Calculated properties

H interstitial close to the Ge(001)/Al<sub>2</sub>O<sub>3</sub> interface, lower Ge(001)/Al<sub>2</sub>O<sub>3</sub> interface 2, 7.0 Å into the Ge, charge +1 bonded to 2 Ge, charge -1 bonded to 1 Ge by HSE (remark: one site in one model; a metastable level; this method missed its lab check) → vertical level above valence band of Ge (charge 0 to +1) 0.48 eV, relaxation energy after the vertical transition (charge 0 to +1) 0.07 eV, mass-weighted displacement ΔQ between the charge states (+1/0) 1.8 amu^½ Å